Simulation summary

Compound  Theory  Remark  Result
lone silver adatom on the bare (-111) facet of monoclinic-phase HfO2  transition-state theory on PBEsol with r2SCAN+rVV10's prefactor  the same calculation in r2SCAN+rVV10 missed its lab check on barriers  jump rate per path in the next-easiest direction after the easiest at 25 °C 2.7e+07 s⁻¹; jump rate per path in the next-easiest direction after the easiest at 100 °C 2.8e+08 s⁻¹; jump rate per path in the next-easiest direction after the easiest at 250 °C 4e+09 s⁻¹; jump rate per path in the next-easiest direction after the easiest at 400 °C 1.7e+10 s⁻¹
individual Mg adatom on the (2×1) reconstruction of Ge(100) with all dimer atoms singly H-terminated  transition-state theory on HSE06//r2SCAN+rVV10 with r2SCAN+rVV10's prefactor  the same calculation in r2SCAN+rVV10 missed its lab check on barriers; the prefactor is assumed, and may be tenfold off; only a scale, as the barrier is under 3 kT  jump rate per path in the next-easiest direction after the easiest at 250 °C 3e+11 s⁻¹; jump rate per path in the next-easiest direction after the easiest at 400 °C 5.3e+11 s⁻¹
single Zr atom adsorbed on clean RuAl(110)  transition-state theory on r2SCAN+rVV10 with rev-vdW-DF2's prefactor  this method missed its lab check on barriers; the program warned about an electronic state; the slab's magnetism may be an artefact  jump rate per path in the next-easiest direction after the easiest at 25 °C 5.7e-08 s⁻¹; jump rate per path in the next-easiest direction after the easiest at 100 °C 0.00055 s⁻¹; jump rate per path in the next-easiest direction after the easiest at 250 °C 19 s⁻¹; jump rate per path in the next-easiest direction after the easiest at 400 °C 6100 s⁻¹
individual Si atom on the (110) surface of Cu  transition-state theory on RPBE with r2SCAN+rVV10's prefactor  the same calculation in r2SCAN+rVV10 missed its lab check on barriers  jump rate per path in the next-easiest direction after the easiest at 25 °C 3e-12 s⁻¹; jump rate per path in the next-easiest direction after the easiest at 100 °C 2.2e-07 s⁻¹; jump rate per path in the next-easiest direction after the easiest at 250 °C 0.077 s⁻¹; jump rate per path in the next-easiest direction after the easiest at 400 °C 92 s⁻¹
Pd adatom on clean anatase-TiO2(101), single-adatom limit  transition-state theory on rev-vdW-DF2 with r2SCAN+rVV10's prefactor  the same calculation in r2SCAN+rVV10 missed its lab check on barriers  jump rate per path in the next-easiest direction after the easiest at 25 °C 270000 s⁻¹; jump rate per path in the next-easiest direction after the easiest at 100 °C 9e+06 s⁻¹; jump rate per path in the next-easiest direction after the easiest at 250 °C 4.8e+08 s⁻¹; jump rate per path in the next-easiest direction after the easiest at 400 °C 4.3e+09 s⁻¹
a single P adatom on W(100)  transition-state theory on r2SCAN+rVV10  this method missed its lab check on barriers; the slab's magnetism may be an artefact  jump rate per path in the next-easiest direction after the easiest at 25 °C 2.8e-20 s⁻¹; jump rate per path in the next-easiest direction after the easiest at 100 °C 9.2e-14 s⁻¹; jump rate per path in the next-easiest direction after the easiest at 250 °C 2.5e-06 s⁻¹; jump rate per path in the next-easiest direction after the easiest at 400 °C 0.034 s⁻¹
individual Ag atom on the (110) surface of Ir  transition-state theory on r2SCAN+rVV10 with PBEsol's prefactor  this method missed its lab check on barriers; the program warned about an electronic state; the slab's magnetism may be an artefact  jump rate per path in the next-easiest direction after the easiest at 25 °C 0.00012 s⁻¹; jump rate per path in the next-easiest direction after the easiest at 100 °C 0.23 s⁻¹; jump rate per path in the next-easiest direction after the easiest at 250 °C 1300 s⁻¹; jump rate per path in the next-easiest direction after the easiest at 400 °C 160000 s⁻¹
one Ag adatom on hydroxyl-covered α-Al2O3(0001) with a bridging OH coverage of 15.3 per nm²  transition-state theory on PBEsol with r2SCAN+rVV10's prefactor  the same calculation in r2SCAN+rVV10 missed its lab check on barriers  jump rate per path in the next-easiest direction after the easiest at 25 °C 4.6e+06 s⁻¹; jump rate per path in the next-easiest direction after the easiest at 100 °C 5.9e+07 s⁻¹; jump rate per path in the next-easiest direction after the easiest at 250 °C 1.1e+09 s⁻¹; jump rate per path in the next-easiest direction after the easiest at 400 °C 5.5e+09 s⁻¹
individual S atom on the (211) surface of Mo  transition-state theory on RPBE  the same calculation in r2SCAN+rVV10 missed its lab check on barriers; the prefactor is assumed, and may be tenfold off  jump rate per path in the next-easiest direction after the easiest at 25 °C 5.3e+06 s⁻¹; jump rate per path in the next-easiest direction after the easiest at 100 °C 1.1e+08 s⁻¹; jump rate per path in the next-easiest direction after the easiest at 250 °C 3.8e+09 s⁻¹; jump rate per path in the next-easiest direction after the easiest at 400 °C 2.9e+10 s⁻¹